Calculated properties

C9H10N2OS (space group P21, no. 4) | r2SCAN+rVV10 | effective electron mass in the b direction: 1.4 m₀ | effective mass of electrons at an angle of 5° to the crystallographic a axis: 11 m₀
CeSrTl2S4 (space group P2/m, no. 10) | r2SCAN+rVV10 | effective electron mass in the b direction: 6.1 m₀ | me* along [101]: 15 m₀
C6H18N4O6 (space group P21/c, no. 14) | r2SCAN+rVV10 | me* (24° from [101]): 4.8 m₀ | me* (11° from [10−1]): 8.2 m₀ | effective electron mass in the b direction: 31 m₀
CaBiO3 (space group R3) | r²SCAN | in-plane (ab) electron effective mass: 0.69 m₀ | electron effective mass along [001]: 0.71 m₀
C22H24CdCl2N8O2S2 (space group P-1, no. 2) | r2SCAN+rVV10 | effective electron mass at 10° to the b* axis: 2.9 m₀ | effective mass of electrons at an angle of 8° to the crystallographic a axis: 17 m₀
AgAsBr4 (space group C2/c, no. 15) | r2SCAN+rVV10 | effective electron mass at 14° to the ab-plane normal: 1.0 m₀ | effective mass of electrons at an angle of 14° to the crystallographic a axis: 1.9 m₀ | effective electron mass in the b direction: 3.4 m₀
(ClF2)(BF4) (space group P21/c) | r2SCAN+rVV10 | effective electron mass in the b direction: 5.3 m₀ | effective mass of electrons at an angle of 6° to the crystallographic a axis: 9.3 m₀ | effective electron mass at 6° to the ab-plane normal: 36 m₀
Tl2NbBr4Cl2 (space group C2/m) | r2SCAN+rVV10 | effective mass of electrons at an angle of 18° to the crystallographic a axis: 3.0 m₀ | effective electron mass at 18° to the ab-plane normal: 6.3 m₀ | effective electron mass in the b direction: 8.2 m₀